First-principles data

Within r2SCAN, YZrIn2 (space group P4/mmm) is found to have a volume of 24 Å³/atom.